Simulation summary

* anatase-based superlattice with TiO₂ and HfO₂ layers parallel to the (100) plane, 3 cation layers alternating with 1, no applied stress, P21/m space group: r²SCAN+rVV10 (remark: not checked against measurements) effective coordination number of Hf 5.9, largest displacement of Hf from its ideal site 0.10 Å, largest displacement of O from its ideal site 0.18 Å